formula	space group	theory	result
La<sub>6</sub>In<sub>5</sub>Sn	Cmmm	r2SCAN meta-GGA	interband ε2 (3 eV) 9.8; interband ε2 (5 eV) 5.9
CaMn<sub>2</sub>Ge<sub>2</sub>	I4/mmm	r2SCAN meta-GGA	interband ε2 (0.5 eV) 22; interband ε2 (0.75 eV) 13; interband ε2 (1 eV) 8.3; interband ε2 (1.25 eV) 9.5; interband ε2 (1.5 eV) 13; interband ε2 (2 eV) 19
La<sub>2</sub>ZnGa<sub>3</sub>Al<sub>4</sub>	P-4m2	r2SCAN meta-GGA	interband ε2 (0.5 eV) 36; interband ε2 (0.75 eV) 51; interband ε2 (1 eV) 49; interband ε2 (1.25 eV) 34; interband ε2 (1.5 eV) 32; interband ε2 (2 eV) 28
V<sub>3</sub>GaC<sub>2</sub>	P6<sub>3</sub>/mmc	r2SCAN meta-GGA	interband ε2 (3 eV) 22; interband ε2 (5 eV) 13